amorphous SiO2 with 4.1 OH per nm², reaction (O)2Al(OiPr)* + H2O → (O)2Al(OH)* + iPrOH (co-reactant's ligand exchange; following O-H* + AlMe2(OiPr) → O-AlMe(OiPr)* + CH4 and then O-H* + O-AlMe(OiPr)* → (O)2Al(OiPr)* + CH4; the grafted Al is bonded to two O, one OH and one Si of the surface), 1.45 nm² cell by transition-state theory on RPBE//r2SCAN+rVV10 (remark: r2SCAN+rVV10 missed its lab check on barriers; one patch of a glass that a learned potential made; the products lie above the transition state) -> log10 of the rate constant of crossing the barrier in s⁻¹ (from the adsorbed state, 100 °C) 8.9, log10 of the rate constant of crossing the barrier in s⁻¹ (from the adsorbed state, 200 °C) 9.6, log10 of the rate constant of crossing the barrier in s⁻¹ (from the adsorbed state, 300 °C) 10.0, log10 of the rate constant of crossing the barrier in s⁻¹ (from the adsorbed state, 400 °C) 10.4
splitting of Co(CH2CHCH2)(CO)3* into Co(CH2CHCH2)(CO)2* and CO* on the silicon-terminated (111) face of CoSi2 already carrying 8.1 adsorbed chlorine atoms per square nanometer, slab cell with a surface area of 1.49 nm² by r2SCAN+rVV10//rev-vdW-DF2 (remark: the same calculation in rev-vdW-DF2 missed its lab check on clean surfaces' barriers; the surface itself rearranges; the layer rearranges into a higher form than its reference, and a lower one may exist; the barrier may be far too high, as the top wasn't joined to the reactant; no saddle, as the path falls straight to the products) -> energy of the proposed path's top above the adsorbed reactant 0.51 eV
sinoite (Si2N2O), point defect Ge_Si, M_tot = 1 μ_B at q = -1, M_tot = 0 μ_B at q = -2 by HISS (remark: one charge is never the lowest (negative U); it has rearranged away from the named sites; the same atoms are lower as another defect; one vibration describes it poorly; such barriers missed their lab check, and real ones can be far lower) -> classical capture barrier from the configuration-coordinate curves (electron capture at charge -1) 0.10 eV, Marcus capture barrier (electron capture at charge -1) 0.02 eV, Marcus capture barrier (hole capture at charge -2) 1.17 eV
gas-phase dissociative ionization e⁻ + Pt(CO)2(PMe3) → Pt(CO)(PMe3) + CO⁺ + 2 e⁻ by r2SCAN-D4//ωB97X-D3(BJ) (remark: not checked against measurements) -> thermochemical threshold energy at 0 K 15.10 eV
clean (111) surface of copper, Cl atom (in Cl3W; bonded to W; one of 3 alike) of the adsorbed product of the step WCl4* → WCl3* + Cl* (earlier: WCl5 dissociates at its bond to Cl), adsorbed at a surface density of 1.14 × 10¹⁴ per cm² by RPBE ΔSCF on r2SCAN+rVV10 geometries (remark: its lab check passed, but had no case like this; the product may have lower forms) -> core-level Cl 2p3/2 binding energy (from the Fermi level, calibrated to one measured line) 198.75 eV
bare (100)-oriented TiN surface, ordered monolayer of the phosphonic acid C6H6F9O3P (R-PO(OH)2 → RPO3H* + ½ H2, R = 1H,1H,2H,2H-perfluorohexyl), surface density 3.2 molecules per nm², 2 in each cell by optB88-vdW on rev-vdW-DF2 geometries (remark: not checked against measurements; noisy by about 0.05 eV) -> work function of the uncoated surface 3.19 eV
gaseous AsMe2(OtBu), name: (tert-butoxy)dimethylarsine by CCSD(T)//ωB97X-D3(BJ) (remark: not checked against measurements) -> vertical ionization energy 8.59 eV, adiabatic ionization energy 8.00 eV
hexagonal BN, Be_B–Si_B pair, at the measured lattice, charge +1, spin 1/2, about C1 symmetry, nucleus: N with 2 B at 1.45 to 1.46 Å and 1 Be at 1.58 Å, with the most spin by HSE06 -> principal ¹⁴N hyperfine value (smallest in size) -9.71 MHz, principal ¹⁴N hyperfine value (middle in size) -9.77 MHz, principal ¹⁴N hyperfine value (largest in size) 72.5 MHz, core-polarization part of the isotropic ¹⁴N hyperfine coupling -26.8 MHz
the gas-phase dissociative electron attachment e⁻ + Cu(Me-amd)2 → Cu(Me-amd)⁻ (rearranged) + Me-amd, Me-amd: N,N'-dimethylacetamidinato by B2GP-PLYP-D3(BJ)//ωB97X-D3(BJ) (remark: not checked against measurements) -> thermochemical threshold energy at 0 K 1.58 eV
Pb solute atom at the Σ9 (114) symmetric tilt grain boundary about the [1-10] axis in body-centred cubic Mo, 1 solute atom per 0.84 nm² by r²SCAN (remark: only its sign was checked against measurements) -> Rice-Wang change in the work of separation per solute atom (negative if embrittling) (solute at its most stable site on either fracture surface) -2.29 eV, change in the work of separation per area (solute at its most stable site on either fracture surface) -0.44 J/m²
amorphous In2O3, O atom (bonded to 4 In; 3.66 Å from the defect) at two interstitial H from a split H2 (charge 0; as one H on metal and a hydroxyl; the metals nearest to either H are In at 1.7 Å, In at 2.7 Å, In at 2.8 Å, In at 2.9 Å and In at 3.2 Å) by LAK on r2SCAN geometries (remark: such values missed their lab check; a learned potential made the glass; includes a lasting rearrangement of the glass) -> quadrupole coupling C_Q of ¹⁷O 1.92 MHz
gas-phase abstraction Mo((CH3)3CN)2Cl2 + OH → Mo(CH3C(CH2)(CH3)N)((CH3)3CN)Cl2 + H2O by PW6B95-D3(BJ)//ωB97X-D3(BJ) (remark: the same calculation in ωB97M-V missed its lab check on transition metals' reaction enthalpies; a species has a lower, rearranged form) -> reaction enthalpy at 298 K -61.1 kJ/mol
α-Al2O3 in R-3c, rhombohedral, Ga_Al–Cu_i pair, charge +3, spin 1, about C1 symmetry, nucleus: O with 4 Al at 1.91 to 2.13 Å and 1 Cu at 1.92 Å, 1.92 Å from the atom with the most spin by DD-PBE0 on HSE06 geometries -> isotropic ¹⁷O hyperfine coupling a -19.8 MHz, axial ¹⁷O hyperfine coupling b (A∥ = a + 2b) -14.6 MHz, quadrupole coupling eQVzz/h of ¹⁷O -3.33 MHz, net spin on the atom (in its Voronoi cell) 0.150 electrons
H at an O vacancy near the interface of SiO2 with the polar faces of 4H-SiC, a-SiO2, 5.0 Å from interface 1 with the Si-terminated (0001) face of 4H-SiC by r²SCAN (remark: one site in one model; not checked against measurements) -> passivation reaction energy (negative if exothermic) exchanging atoms with H2 molecules (Fermi level at mid-gap of 4H-SiC) 0.34 eV
non-crystalline In-Ga oxide of metal composition In:Ga = 1:2, In atom (bonded to 7 O; 3.53 Å from the defect) at an O vacancy (charge 0; the missing O was bonded to 2 Ga; nearest metals Ga at 1.6 Å, Ga at 1.7 Å, Ga at 2.6 Å, In at 3.3 Å and In at 3.5 Å) by LAK on r2SCAN geometries (remark: such values missed their lab check, which had only other elements; a learned potential made the glass) -> quadrupole coupling C_Q of ¹¹⁵In -89 MHz
polar orthorhombic (Pca21) Hf0.75Zr0.25O2 with Si on 3.12% of the cation sites, stress-free, one quasi-random Hf23Zr8SiO64 cell, uniform polarization reversal with oxygen crossing the cation planes, through Pbcm by LDA (remark: not checked against measurements) -> switching barrier 159.9 meV per formula unit, energy of the reversed state relative to the start, with the dopants left in place -0.8 meV per formula unit, spontaneous polarization (half the charge switched along c) 72.0 μC/cm²
the gas-phase protolysis AlH(CH3)2 + (CH3)2NNH2 → Al(CH3N(CH3)NH)(CH3)2 + H2 by ωB97X-D3(BJ) -> Al-N distance (new bond in the first product) 1.84 Å, Al-N Mayer bond order (new bond in the first product) 1.35, Hirshfeld charge on the Al in the first product 0.50 e, H-H distance (new bond in the second product) 0.76 Å, H-H Mayer bond order (new bond in the second product) 1.00
non-crystalline SnO2, reaction Sn-O + H2O → Sn-OH + H-O of one molecule with one Sn-O bond, one scissile bond of 1.93 Å selected for a low-lying transition state, with 5 O around the target Sn and 2 Sn around the leaving O, whose other bond is at 128° to it by r2SCAN+rVV10 (remark: barely checked against measurements; a learned potential made the glass; probably about 0.2 eV too low, to judge by coupled cluster on molecules; the search is unsure in glasses with a metal; the attacked bond doesn't fully break) -> transition-state energy (relative to the free gas and the empty glass) -0.55 eV
V-doped SiGe (F-43m, 7.3×10²⁰ cm⁻³, 3.12% of Ge sites substituted), ordered alloy phase, periodic dopants in the neutral charge state, undoped r2SCAN lattice vectors, spin-orbit effects omitted by HSE06 on r2SCAN geometries (remark: not checked against measurements) -> shift on doping of the lowest level into which the conduction band edge splits (majority spin) 0.031 eV, spectral weight of the lowest level into which the conduction band edge splits (majority spin) 65 %, shift on doping of the second-lowest level into which the conduction band edge splits (majority spin) 0.246 eV, spectral weight of the second-lowest level into which the conduction band edge splits (majority spin) 18 %, shift on doping of the third-lowest level into which the conduction band edge splits (majority spin) 0.445 eV, spectral weight of the third-lowest level into which the conduction band edge splits (majority spin) 9 %
the aqueous oxidation of the Si-Si bond of SiF3-SiH3 (a cluster model of silicon) by HO2⁻, 3 further explicit waters, etchant at 1 mol/L, multistep oxidation by ωB97M-V/C-PCM//B3LYP-D4 (remark: this method missed its lab check) -> Gibbs energy of the fourth transition state relative to the separated reactants (Si-O forms, Si-Si breaks, O-O breaks and H transfer, 25 °C) -19.1 kJ/mol
hexagonal La2O3, Sr_La–V_O pair, charge +1, on the O site with 4 La at 2.37 to 2.45 Å, atom: O with 6 La at 2.51 to 2.83 Å, 5.0 Å from the defect by r²SCAN -> Bader charge of O (ground state) -1.42 e, change in the Bader charge of O (from the perfect crystal) 0.02 e
amorphous In-Ga-Zn oxide (In:Ga:Zn = 1:3:6), 11 non-hydroxyl O atoms (those within 4 Å of the defect) at interstitial H (charge -1; as a hydroxyl; nearest metals Zn at 2.5 Å, Ga at 2.5 Å, Zn at 2.5 Å, Ga at 2.7 Å and Zn at 3.0 Å) by r²SCAN (remark: not checked against measurements; a learned potential made the glass; metals trap two of the electrons, and in HSE06 such forms are almost never as stable as charge +1; includes a lasting rearrangement of the glass; without the cell's charged background, about 0.2 eV higher per unit of positive charge) -> mean initial-state O 1s binding-energy shift (relative to the same atoms without the defect) -0.04 eV
NiAl growth by thermal ALD on the aluminum-terminated (100) surface of NiAl with Ni(CH2CHCH2)2 as the first precursor and AlH3(N(CH3)3) as the second, doses: 10 Pa for 2 s then 100 Pa for 10 s, with 5 s purges by a mean-field microkinetic model on RPBE//rev-vdW-DF2 (worse than guessing on published processes) (remark: this model missed its lab check; growth from the precursor alone may be false; the model has no sink for the precursor's carbon, so any that stays limits growth; saturation is unsure, as dense layers rebuild the surface; the cycles deposit an excess of the co-reactant's metal, with solid C favoured; the co-reactant alone keeps depositing its own metal) -> net Al growth per cycle (200 °C) 70000 atoms/nm², net Ni growth per cycle (200 °C) 0.028 atoms/nm²
TaN in P-6m2, hexagonal, WC-type phase, under pure shear stress on (11-20) along [0001] by RPBE (remark: the same calculation in r2SCAN missed its lab check; in r2SCAN an instability sets in before the peak) -> ideal shear strength (first peak of the true stress) 32.3 GPa
non-crystalline SiCN hydrogenated to 21 at.% H (cell formula Si46N32C26H28), reaction Si-H + H2 → Si-H + H2 of one molecule with one Si-H bond, single site chosen for low TS energy, bond length: 1.49 Å, attacked Si coordination: 1 H + 1 N + 2 C, leaving H coordination: 1 Si by PBE0-D3(BJ) on r2SCAN+rVV10 geometries (remark: the glass is a bond-switching model; this glass's gap and easiest reactions may be those of defects) -> theoretical gap of the cell at Γ (before the molecule comes) 3.17 eV, theoretical gap of the cell at Γ (with the molecule beside it, before it reacts) 3.16 eV, theoretical gap of the cell at Γ (at the transition state) 2.79 eV, theoretical gap of the cell at Γ (in the product) 3.16 eV
monoclinic HfO2 in P2_1/c, monoclinic, Lu_Hf–Ti_Hf pair, charge +2, spin 3/2, about C1 symmetry, nucleus: O with 1 Ti at 1.83 Å, 1 Lu at 2.27 Å and 1 Hf at 2.32 Å, 2.55 Å from the atom with the most spin by PBEsol on HSE06 geometries -> isotropic ¹⁷O hyperfine coupling a -7.05 MHz, axial ¹⁷O hyperfine coupling b (A∥ = a + 2b) 7.37 MHz, net spin on the atom (in its Voronoi cell) 0.281 electrons
non-crystalline HfAl2O5, one Kr atom, at one cell's bottleneck, in a ring of 4 Al, 2 Hf and 6 O atoms, centred 1.14 Å from the nearest atom of the undisturbed glass, closest contact Kr to O 2.47 Å by PBE0-D3(BJ) on r2SCAN+rVV10 geometries (remark: not checked against measurements; a learned potential made the glass; bonds of the glass change; one of the path's saddles is unconfirmed, so the barrier may be too low; a lower path may be missing) -> barrier to permeation (highest point of the easiest path through the glass, relative to the free gas) 6.61 eV, barrier to diffusion (highest point of the easiest path through the glass, relative to the lowest site) 4.03 eV
β-Si3N4(0001) (NH2: 6.0 nm⁻², NH: 6.0 nm⁻²), etch step (*N)2(*NH)Si(OCH3) + HF(g) + H2O(g) → (*N)2SiF(OCH3)···*NH2 + H2O(g) (HF adding across the Si-N back bond (to *NH), with H2O as the proton's relay), A_cell = 1.50 nm² by HSE06-D3(BJ)//r2SCAN+rVV10 with a ωB97M-V cluster correction (remark: not checked against measurements) -> co-adsorption energy of both molecules before reaction (negative if bound) -1.33 eV
molybdenum substituted for nickel at the (011) twin boundary in MnP-structured NiSi, 1 solute atom per 0.66 nm² by GGA-PBEsol (remark: not checked against measurements) -> Rice-Wang change in the work of separation per solute atom (negative if embrittling) (solute at its most stable site on either fracture surface) -0.17 eV
beta-Ga2O3 in C2/m, As on Ga's site, charge +1, spin 1/2, on the Ga site with 4 O at a mean 1.84 Å, about Cs symmetry by PBEsol on HSE06 geometries (remark: this charge is never the stable one) -> net spin on all the As atoms 0.29 electrons, net spin on all the Ga atoms 0.06 electrons, net spin on all the O atoms 0.65 electrons
amorphous 2:1:2 indium-gallium-zinc oxide, In atom (bonded to 5 O; 2.73 Å from the defect) at interstitial H (charge +1; as a hydroxyl; nearest metals In at 2.5 Å, In at 2.5 Å, In at 2.7 Å, Zn at 3.0 Å and In at 3.3 Å) by r²SCAN (remark: not checked against measurements; a learned potential made the glass; without the cell's charged background, about 0.2 eV higher per unit of positive charge; with the core hole its sign may differ) -> initial-state In 1s binding-energy shift (relative to its element's mean in the defect-free film) -0.08 eV, initial-state In 1s binding-energy shift (relative to the same atom without the defect) 0.16 eV
zinc-blende InP in F-43m, Rh on In's site, net spin 0 μB at charge +2 and 1 μB at charge +1 by HISS (remark: such barriers missed their lab check, and real ones can be far lower) -> Marcus capture barrier (electron capture at charge +2) 2.11 eV, classical capture barrier from the configuration-coordinate curves (hole capture at charge +1) 0.01 eV, Marcus capture barrier (hole capture at charge +1) 0.01 eV